Q: What does PBE+D3(BJ) give for manganous chloride (MnCl2) (space group Ccce)?
A: The cell parameter a is 5.327 Å, the b-axis length is 5.335 Å and the c-axis lattice parameter is 10.53 Å.